Calculated properties

hydroxylated α-cristobalite SiO2(101) (single silanols, 4.9 OH/nm²), C atom (in C8H17CoN2; bonded to 3 H and C; C-C 1.50 Å) of the adsorbed product of the step O-H* + Co(iPr-amd)2 → O-Co(iPr-amd)* + HiPr-amd (iPr-amd = N,N'-diisopropylacetamidinato), at a coverage of 0.61/nm² / r2SCAN on r2SCAN+rVV10 geometries (remark: the product may have lower forms) / ground-state Bader charge of C 0.02 e / QTAIM charge of C in the presence of the core hole, including the hole's charge -1.11 e / screening electrons gained by the adsorbate with the core hole (Bader count, which overstates charge transfer) 0.12
bare β-Ga2O3(010), C atom (bonded to 3 H and N; one of 4 alike) of intact adsorbed SiMe2(NMe2)2, coverage 0.73 per nm² / r2SCAN on r2SCAN+rVV10 geometries (remark: the surface is metastable, as it has a lower form; at best metastable, as a reacted form is lower) / ground-state Bader charge of C 0.21 e / QTAIM charge of C in the presence of the core hole, including the hole's charge -0.82 e / screening electrons gained by the adsorbate with the core hole (Bader count, which overstates charge transfer) 0.14 / initial-state ΔBE(C 1s) range across like atoms (max − min) 0.27 eV
bare Si(111), with adatoms and rest atoms (2×2), C atom (in C5H7O2; bonded to 3 H and C; one of 2 alike) of reacted acetylacetone (enol) (split into C5H7O2 (on Si) and H (on Si)), at a coverage of 0.65/nm² / r2SCAN on r2SCAN+rVV10 geometries (remark: the real surface's full reconstruction is left out; other products may be lower; less sure, as electrons probably drifted into a level that the hole pulls down) / QTAIM charge of C in the presence of the core hole, including the hole's charge -1.14 e / screening electrons gained by the adsorbate with the core hole (Bader count, which overstates charge transfer) 0.40
bare monoclinic-phase HfO2 (001) substrate, C atom (bonded to 3 H and Si; one of 3 alike) of intact adsorbed SiHMe3, at a coverage of 0.95/nm² / r2SCAN on r2SCAN+rVV10 geometries (remark: the surface is metastable, as it has a lower form; at best metastable, as a reacted form is lower) / ground-state Bader charge of C -0.81 e / QTAIM charge of C in the presence of the core hole, including the hole's charge -1.42 e / screening electrons gained by the adsorbate with the core hole (Bader count, which overstates charge transfer) 0.09 / initial-state ΔBE(C 1s) range across like atoms (max − min) 0.08 eV
bare α-Al2O3(0001), C atom (bonded to O and S, and to O of the surface) of intact adsorbed COS, coverage 0.73 per nm² / r2SCAN on r2SCAN+rVV10 geometries (remark: less sure, as electrons probably drifted into a level that the hole pulls down) / QTAIM charge of C in the presence of the core hole, including the hole's charge 0.27 e / screening electrons gained by the adsorbate with the core hole (Bader count, which overstates charge transfer) 0.77
clean Mo(110), C atom (in CH3; bonded to 3 H, and to 3 Mo of the surface) of reacted SiMe3F (split into C2H6FSi (on Mo) and CH3 (on Mo)), at a coverage of 0.89/nm² / r2SCAN on r2SCAN+rVV10 geometries (remark: other products may be lower) / ground-state Bader charge of C -0.61 e / QTAIM charge of C in the presence of the core hole, including the hole's charge -1.29 e / screening electrons gained by the adsorbate with the core hole (Bader count, which overstates charge transfer) 0.66
HfB2 (P6/mmm), C migration by the interstitial mechanism, at the highest saddle for diffusion in three dimensions, C next to 2 B and 2 Hf / r2SCAN meta-GGA / C Bader charge -1.81 e / QTAIM atomic basin volume of C 9.2 Å^3
hydroxylated (001) surface of anatase TiO2 with 4.7 terminal OH groups per nm², C atom (in C4H11O3Ti; bonded to 2 H, O and C; one of 2 alike) of the adsorbed product of the step O-Ti(OEt)3* + H2O → O-Ti(OH)(OEt)2* + EtOH (earlier: Ti(OEt)4 monomer binds at O-H and loses OEt as EtOH), at a coverage of 0.78/nm² / r2SCAN on r2SCAN+rVV10 geometries (remark: the real surface's full reconstruction is left out; the product may have lower forms) / ground-state Bader charge of C 0.58 e / QTAIM charge of C in the presence of the core hole, including the hole's charge -0.53 e / screening electrons gained by the adsorbate with the core hole (Bader count, which overstates charge transfer) 0.18
hydroxyl-covered monoclinic ZrO2(-111) with a bridging OH density of 4.5 × 10¹⁴ cm⁻², C atom (bonded to 3 H and N; one of 8 alike) of intact adsorbed Hf(NMe2)4, at a coverage of 0.75/nm² / r2SCAN on r2SCAN+rVV10 geometries (remark: a bond of the surface opens) / ground-state Bader charge of C 0.34 e / QTAIM charge of C in the presence of the core hole, including the hole's charge -0.77 e / screening electrons gained by the adsorbate with the core hole (Bader count, which overstates charge transfer) 0.15 / initial-state ΔBE(C 1s) range across like atoms (max − min) 0.59 eV
clean MgO(100), C atom (bonded to 2 F and C) of intact adsorbed hexafluorobutadiene, at a coverage of 0.71/nm² / r2SCAN on r2SCAN+rVV10 geometries (remark: at best metastable, as a reacted form is lower; less sure, as electrons probably drifted into a level that the hole pulls down) / QTAIM charge of C in the presence of the core hole, including the hole's charge 0.26 e / screening electrons gained by the adsorbate with the core hole (Bader count, which overstates charge transfer) 0.17
clean Co(0001), C atom (in C5MoO5; bonded to O and Mo, and to 2 Co of the surface) of the adsorbed product of the step Mo(CO)6 → Mo(CO)5* + CO*, at a coverage of 1.19/nm² / r2SCAN on r2SCAN+rVV10 geometries (remark: the product may have lower forms) / ground-state Bader charge of C 0.52 e / QTAIM charge of C in the presence of the core hole, including the hole's charge -0.18 e / screening electrons gained by the adsorbate with the core hole (Bader count, which overstates charge transfer) 1.07
clean Cu(111), C atom (bonded to N and 3 C; one of 2 alike) of intact adsorbed SiH2(NHtBu)2, at a coverage of 0.67/nm² / r2SCAN on r2SCAN+rVV10 geometries / ground-state Bader charge of C 0.41 e / initial-state ΔBE(C 1s) range across like atoms (max − min) 0.19 eV
WN (Pm-3m, #221), diffusion of interstitial carbon, on the way C takes a site of N and pushes that atom out, at the highest saddle for diffusion in three dimensions, C next to 1 N / r2SCAN meta-GGA / C Bader charge -0.33 e / QTAIM atomic basin volume of C 6.7 Å^3
clean Ti(0001), C atom (in C5H7O; bonded to 3 H and C; one of 2 alike) of reacted acetylacetone (enol) (split into C5H7O (on Ti), O (on Ti) and H (on Ti)), at a coverage of 0.84/nm² / r2SCAN on r2SCAN+rVV10 geometries (remark: other products may be lower) / ground-state Bader charge of C -0.04 e / QTAIM charge of C in the presence of the core hole, including the hole's charge -1.15 e / screening electrons gained by the adsorbate with the core hole (Bader count, which overstates charge transfer) 0.57 / initial-state ΔBE(C 1s) range across like atoms (max − min) 0.33 eV